When the (100) face of D022-TiGa₃ (space group No. 139) (7.5 Å slab) is calculated with GGA-PBEsol, the mean nearest-neighbour (NN) spacing is 2.673 Å, the film thickness (nucleus to nucleus) is 5.826 Å and the minimum interatomic distance is 2.639 Å.
We ran GGA-PBEsol on the (001) surface of C54 TiSi2 (space group Fddd) (6.4 Å film) and found that its E_surf is 2.2 J m-2.
We ran PET-OMAD-S (machine-learned potential) on hexagonal Nb₃C₂N (space group No. 182) and found that its bulk modulus B is 292 GPa.
We ran r2SCAN meta-GGA on the (010) face of monoclinic TaAsP (space group No. 12) (6.7 Å slab) and found that its work function φ is 4.7 eV.
We ran r2SCAN meta-GGA on tetragonal MnFePtNi₉ (space group No. 99) and found that its total magnetic moment per atom is 1.1 μ_B/atom.
When the (010) face of orthorhombic ordered Mg₀.₂₅Zn₀.₇₅O (space group No. 38) (11.9 Å slab) is calculated with PW91 (remark: doubtful: it includes the strain energy of another functional's geometry), the E_surf is 2.6 J m-2.
When cubic LiRhAl₂ (space group No. 225) is calculated with PET-MAD-S 1.6 (machine-learned potential), the ΔE_f is -0.7 eV atom⁻¹.
We ran PET-OMat-S (machine-learned potential) on the (010) face of orthorhombic CdAs (space group No. 61) (11.7 Å slab) and found that its E_surf is 0.4 J m-2.